First-principles data

Crystal & Case & Theory & Remark & Result \\
\hline
amorphous InGaZnO4 with a low mass density of 4.75 g cm⁻³ & O atom (bonded to 1 In and 2 Ga; 3.76 Å from the defect) at interstitial H (charge +1; as a hydroxyl; nearest metals In at 2.5 Å, In at 2.5 Å, Zn at 2.6 Å, In at 2.7 Å and In at 2.7 Å) & LAK on r²SCAN geometries & such values missed their lab check; a learned potential made the glass & ¹⁷O C_Q 4.87 MHz \\
single Cl-for-O substitution in amorphous-phase Ga2O3 & - & HSE06 (relaxed in HSE06) & a learned potential made the glass; not checked against measurements & standard deviation across sites of the reaction energy ΔE for V_O (q = 0) + ½Cl2 → filled vacancy (q = +1) at E_F = E_CBM 0.57 eV; standard deviation across sites of the reaction energy ΔE for V_O (q = +2) + ½Cl2 → filled vacancy (q = +1) at E_F = E_CBM 0.97 eV \\
wurtzite-structure Al0.67Sc0.33N with 6.25% cation-site occupancy by germanium and 2.08% charge-compensating metal-site vacancies & stress-free, one quasi-random Al28Sc16Ge3N48 cell, uniform polarization reversal through the layered hexagonal structure & r²SCAN+rVV10 & this method missed its lab check; real films switch at far lower fields & forward intrinsic coercive field (maximum-slope estimate from the switching path) 14.7 MV/cm; intrinsic coercive field from the maximum slope of the switching path, backward 15.6 MV/cm \\
Hf(OMe)4 adsorbed on Ru(0001), with a full layer of H in fcc hollows & coverage 0.99 per nm², intact & r²SCAN+rVV10 & - & surface deformation energy 0.01 eV; adsorbate preparation energy 0.10 eV; adsorbate-surface interaction energy relative to the deformed fragments -0.91 eV; dispersion component of the adsorption energy from the nonlocal correlation functional -0.66 eV \\
H3PO4-mediated Si–N bond cleavage in the Si(NHSiH3)(NH2)2-NHSiH3 cluster model of SiN_x in water & 3 further explicit waters, etchant at 1 mol/L, associative path & ωB97M-V/SMD//B3LYP-D4 & this method missed its lab check & electronic energy of the reactant complex relative to the isolated reactants -79.9 kJ mol⁻¹; ΔE_elec of TS1 (Si-O formation) vs. separated reactants -69.1 kJ mol⁻¹; electronic energy change from the separated reactants to the first intermediate (adduct) -116.6 kJ mol⁻¹; electronic energy of the second transition state (2 hydrogen transfers) with respect to the isolated reactants -89.8 kJ mol⁻¹; electronic energy ΔE of intermediate 2 (adduct) referenced to the free reactants -124.3 kJ mol⁻¹; ΔE(TS3, Si–N cleavage) relative to isolated reactants -100.7 kJ mol⁻¹ \\
TiN(001)/a-Al2O3/TiN(001) (+5.2 O/nm²) & O atom (bonded to 4 Al at 1.82 to 2.14 Å; 4.6 Å from the defect's centre; 4.0 Å into the amorphous Al2O3 from the electrode's outer plane) at an O vacancy (1.9 Å into the amorphous Al2O3 from the electrode's outer plane) in a stack & PBEsol ΔSCF on r²SCAN geometries & atoms' shifts narrowly missed their lab check; one small model of the interface; the stack has a lower, rebuilt form; the shift's zero is unsure by a few tenths of an eV & O 1s XPS chemical shift from the mean binding energy 3–5.5 Å from the metal electrode in defect-free amorphous Al2O3 0.82 eV; initial-state component of the O 1s CLS vs. the mean line in defect-free a-Al2O3 at 3–5.5 Å from the metal 0.87 eV; O 1s core-level shift due to final-state effects, taking as reference the mean line 3 to 5.5 Å from the metal in the defect-free amorphous Al2O3 layer -0.05 eV \\
Cl + Ag system (two neutral atoms in free space) & lowest electronic state found, relative to the separate atoms & scalar-relativistic ωB97M-V & not checked against measurements & interatomic potential at 0.6 Å 840.0 eV; interatomic potential at 0.7 Å 507.4 eV; interatomic potential at 0.8 Å 299.7 eV; interatomic potential at 0.9 Å 179.6 eV; interatomic potential at 1 Å 110.7 eV; interatomic potential at 1.1 Å 69.97 eV \\
vacant O site near the junction of Al2O3 with the (001) surface of Ge & 1.4 Å into the amorphous Al2O3 from interface 1, the upper (001) face of Ge against Al2O3, at a site bonded to 1 Al + 1 Ge & HISS & one site in one model; shallow levels aren't counted; includes a wider rearrangement of the stack; a lower structure may be missing & stable charge state q for E_F = E_V (Ge) 2 e; stable charge q with the Fermi energy at the bottom of the Ge conduction band 0.00 e \\
aqueous conversion of [RuF(OH)3(H2O)2]⁻ (octahedral, doublet) to [RuF(OH)3]⁻ (square planar, quartet) & balanced by liquid water & PBE0-D3(BJ)/SMD//B3LYP-D4 with no outer waters & not checked against measurements & ΔG° at 25 °C -29.1 kJ mol⁻¹ \\
wurtzite AlN & Ge–Si complex (Ge(Al)–Si(Al)), in its lowest form at each charge & r2SCAN & not checked against measurements & lowest eigenvalue of the elastic dipole tensor in charge state -2, with the Fermi level at the VBM (positive for lattice expansion) 8.7 eV; middle eigenvalue of the elastic dipole tensor, charge state -2, E_F at the valence band maximum (positive for lattice expansion) 15.6 eV; highest principal component of the elastic dipole tensor, P_max (charge state -2, Fermi level at the valence band maximum, positive for expansion of the host) 22.3 eV \\
Sb in place of one Sc atom 2.6 Å below the Al/Sc-terminated Al3Sc(111) surface & Sb relaxes off the site & rev-vdW-DF2 & this method missed its lab check on pure metals & energy change on replacing one scandium atom with antimony drawn from gaseous SbH3 less 3/2 H2, the removed atom going to solid scandium 1.11 eV; seg. energy (ref. like site at depth 4.9 Å, negative favors this site) -1.15 eV \\
non-crystalline SiCN hydrogenated to 39 at.% H (cell formula Si36N22C28H54) & reaction Si-N + H2S → Si-SH + H-N of one molecule with one Si-N bond, at one 1.77 Å bond picked for a low transition state, with the attacked Si bonded to 2 N and 2 C, and the leaving N to 1 H and 2 Si at angles of 116° and 118° to the bond & r²SCAN+rVV10 & not checked against measurements; the glass is a bond-switching model & initial-state energy (molecule next to the bond) referenced to the free gas and the bare glass -0.43 eV \\